Calculated properties

At the optB88-vdW//rev-vdW-DF2 level, the reaction Ta(NH)F4* → Ta(HF)NF3* on N-terminated ε-TaN(10-11) (remark: the same calculation in rev-vdW-DF2 missed its lab check) shows an E_a from the adsorbed reactant of 1.64 eV.

According to r2SCAN+rVV10//rev-vdW-DF2, the reaction BHN(C(CH3)(NCH3))(CH3)* → BN(C(CH3)(NCH3))(CH3)* + H* on Rh(111) (remark: the same calculation in rev-vdW-DF2 missed its lab check; the slab's lower magnetic state isn't used) has an E_a from the adsorbed reactant of 0.12 eV.

At the optB88-vdW//rev-vdW-DF2 level, the decomposition of adsorbed SiI₃N(C(CH₃)(NCH(CH₃)₂))(CH(CH₃)₂) to adsorbed N,N'-diisopropylacetamidinate and adsorbed SiI₃ on the silicon-terminated (111) surface of NiSi₂ (iPr-amd: N,N'-diisopropylacetamidinate) (remark: the same calculation in rev-vdW-DF2 missed its lab check; a lower, chelated state may have been missed) shows an E_a from the adsorbed reactant of 1.59 eV.

At the optB88-vdW//rev-vdW-DF2 level, the dissociation of adsorbed W(CO)₂ into adsorbed W(CO) and CO on the Si-terminated (112) surface of tetragonal WSi₂ (remark: the same calculation in rev-vdW-DF2 missed its lab check) shows an E_a from the adsorbed reactant of 1.39 eV.

At the optB88-vdW//rev-vdW-DF2 level, the reaction SiH₃CH₂CHCH₂* → CH₂CHCH₂* + SiH₃* on Ni-terminated δ-Ni₂Si(100) (axes b < a < c) (remark: the same calculation in rev-vdW-DF2 missed its lab check; the barrier may be too low, as DFT didn't follow the whole path; it probably has a faster way to split) shows an E_a from the adsorbed reactant of 1.29 eV and a TS energy vs. gas-phase reactant of -1.32 eV.

According to optB88-vdW//rev-vdW-DF2, N loss from TiNBr₃* to give TiBr₃* and N* on N/Ti-terminated TiN(100) (remark: the same calculation in rev-vdW-DF2 missed its lab check; the saddle has no imaginary mode on a rigid slab) has an E_a from the adsorbed reactant of 2.60 eV.

According to rev-vdW-DF2, *POF₃ → *PF₃ + *O over Ru(0001) (remark: this method missed its lab check) has an E_a from the adsorbed reactant of 0.01 eV and a TS energy vs. gas-phase reactant of -0.93 eV.

At the rev-vdW-DF2 level, the reaction Al(dmap)(CH3)* → Al(CH3)* + dmap* on Ni(111) (dmap: 1-dimethylamino-2-propoxide) (remark: this method missed its lab check) shows an E_a from the adsorbed reactant of 0.83 eV.

According to optB88-vdW//rev-vdW-DF2, BF₂(ads) → BF(ads) + F(ads) on Mo(321) at a B precoverage of 23.4 nm⁻² (surface cell area 1.11 nm²) (remark: the same calculation in rev-vdW-DF2 missed its lab check on clean surfaces' barriers; the layer has a lower arrangement that the search missed; the barrier may be too high, as the path starts above the reactants' lowest state; the surface itself rearranges; the layer rearranges into a lower form than its reference) has an E_a from the adsorbed reactant of 1.18 eV and a change in transition-state energy from the clean surface, with both energies relative to the gas of 0.86 eV.

According to r2SCAN+rVV10//rev-vdW-DF2, the reaction acac* → CH3C(CH)O* + CH3CO* on Al/Co-terminated CoAl(110) (acac: acetylacetonate) (remark: the same calculation in rev-vdW-DF2 missed its lab check; the slab's lower magnetic state isn't used) has an E_a from the adsorbed reactant of 0.81 eV.

At the rev-vdW-DF2 level, the reaction Zn(C2H5)(dmap)* → Zn(dmap)* + C2H5* on Cu(111) (dmap: 1-dimethylamino-2-propoxide) (remark: this method missed its lab check) shows an E_a from the adsorbed reactant of 0.38 eV and a TS energy vs. gas-phase reactant of -1.13 eV.

According to RPBE//rev-vdW-DF2, the fragmentation of adsorbed Ti(CH₃)Cl into TiCl and CH₃ adspecies on Al-terminated Al₃Ti(110) has an E_a from the adsorbed reactant of 0.62 eV.

According to rev-vdW-DF2, the surface reaction Hf(NH)I₂_ads → Hf(NH)I_ads + I_ads on HfN(100), Hf/N termination (remark: this method missed its lab check; the program warned about an electronic state) has an E_a from the adsorbed reactant of 0.27 eV.

At the RPBE//rev-vdW-DF2 level, the reaction SiCl3F* → SiCl3* + F* on Si-terminated NbSi2(10-12) (remark: the saddle is mainly another motion than the bond's breaking; the reactant is unbound in this method, so this means little) shows an E_a from the adsorbed reactant of 0.86 eV.

According to r2SCAN+rVV10//rev-vdW-DF2, the reaction acac* → CH3C(CH)O* + CH3CO* on Ni/Si-terminated NiSi(111) (acac: acetylacetonate) (remark: the same calculation in rev-vdW-DF2 missed its lab check; the barrier may be too low, as DFT didn't follow the whole path) has an E_a from the adsorbed reactant of 0.79 eV.

At the optB88-vdW//rev-vdW-DF2 level, CCHC(a) → CHC(a) + C(a) on the cobalt (0001) surface (remark: the same calculation in rev-vdW-DF2 missed its lab check; the barrier may be too low, as DFT didn't follow the whole path) shows an E_a from the adsorbed reactant of 1.10 eV.